Computed values

With r²SCAN, we obtain for hexagonal MoSi$_2$ in P6$_2$22 (C40-type structure, fully relaxed shear deformation in the (0001)[-12-10] system) (remark: treated as a metal, though r2SCAN gives it a small gap) a volume change (at 19.8% shear strain) of 1.5 %, a volume change (at 20.6% shear strain) of 1.6 %, a volume change (at 21% shear strain) of 1.6 %, a volume change (at 21.4% shear strain) of 1.7 %, a volume change (at 21.9% shear strain) of 1.8 % and a volume change (at 22.8% shear strain) of 2.1 %.
With r²SCAN, we obtain for cubic AlCo in Pm-3m ((110)[001] shear with a fixed superimposed hydrostatic pressure of 4 GPa, other stresses relaxed to their hydrostatic values, stress and strain in excess of the hydrostatic preload) (remark: run without spin, though a magnetic state lies lower at the highest stress) a volume change (at 1.4% shear strain) of 0.0 %, a volume change (at 3.5% shear strain) of 0.1 %, a volume change (at 7% shear strain) of 0.4 %, a volume change (at 10.5% shear strain) of 0.8 %, a volume change (at 14% shear strain) of 1.4 % and a volume change (at 17.5% shear strain) of 2.2 %.
With r²SCAN, we obtain for cubic NZr in Fm-3m ((110)[1-10] shear with a fixed superimposed hydrostatic pressure of 4 GPa, other stresses relaxed to their hydrostatic values, stress and strain in excess of the hydrostatic preload) (remark: past the first instability in r2SCAN) a volume change (at 14% shear strain) of 2.9 %, a volume change (at 17.5% shear strain) of 4.5 %, a volume change (at 21% shear strain) of 6.2 % and a volume change (at 24.5% shear strain) of 8.1 %.
With r²SCAN, we obtain for cubic GaSb in F-43m (stretched equally in all directions within (111), thickness unconstrained) a volume change (at 0.8% biaxial strain) of 1.3 %, a volume change (at 2% biaxial strain) of 3.2 %, a volume change (at 4% biaxial strain) of 6.4 %, a volume change (at 6% biaxial strain) of 9.7 %, a volume change (at 8% biaxial strain) of 12.9 % and a volume change (at 10% biaxial strain) of 16.3 %.
With r²SCAN, we obtain for Cu6Sn5 in C2/c (η′-phase structure, axes b < c < a, β = 98°, in shear on (100) along [010], other stresses relaxed) a volume change (at 19% shear strain) of 2.4 %, a volume change (at 21% shear strain) of 2.9 % and a volume change (at 24.5% shear strain) of 4.0 %.
Calculations on cubic CSi in F-43m (pulled along [100] under a steady isostatic pressure of 4 GPa, otherwise free to deform, stress and strain zeroed after pressurization) with r²SCAN yield a volume change (at 30% tensile strain) of 24.5 %, a volume change (at 32.5% tensile strain) of 27.6 %, a volume change (at 35% tensile strain) of 29.7 %, a volume change (at 37.5% tensile strain) of 31.8 % and a volume change (at 40% tensile strain) of 32.9 %.
Calculations on NiAl in Pm-3m (under a constant hydrostatic tension of 2 GPa, in tension along [100], other stresses relaxed, stress and strain counted from the hydrostatic state) with r²SCAN yield a volume change (at 15% tensile strain) of 2.7 %, a volume change (at 17.5% tensile strain) of 3.2 %, a volume change (at 20% tensile strain) of 3.6 %, a volume change (at 22.5% tensile strain) of 4.1 %, a volume change (at 25% tensile strain) of 4.7 % and a volume change (at 27.5% tensile strain) of 5.5 %.
With r²SCAN, we obtain for FeAl in Pm-3m (in shear on (110) along [001], other stresses relaxed) (remark: a lower, probably false magnetic state was set aside; run without spin, though a magnetic state lies lower at the highest stress) a volume change (at 1.4% shear strain) of 0.0 %, a volume change (at 3.5% shear strain) of 0.1 %, a volume change (at 7% shear strain) of 0.3 %, a volume change (at 10.5% shear strain) of 0.8 % and a volume change (at 14% shear strain) of 1.4 %.